Computed values

compound & case & functional & remark & quadrupole coupling C_Q of ¹⁷O [MHz] & field-gradient asymmetry η \\
\hline
InGaZnO$_4$ quenched into the amorphous state at 3 K ps⁻¹ & O atom (bonded to 2 Ga and 1 Zn; 3.21 Å from the defect) at an O vacancy holding one H (charge +1; as H on metal; the missing O was bonded to 1 Ga and 2 Zn; nearest metals Ga at 1.5 Å, Zn at 2.0 Å, Zn at 2.6 Å, Ga at 2.9 Å and Ga at 2.9 Å) & r²SCAN & such values missed their lab check; a learned potential made the glass; includes a lasting rearrangement of the glass; the sign means little, as η is near 1 & 4.79 & 0.97 \\